Calculated properties

r2SCAN predicts that Rb2CuAuIBr5 (Fmm2) (remark: doubtful: the cell and its end members may not have kept one structure) has a ΔH_mix relative to Rb₂CuAuI₆ (I4/mmm) and Rb₂CuAuBr₆ (I4/mmm) of -1.934 meV per atom.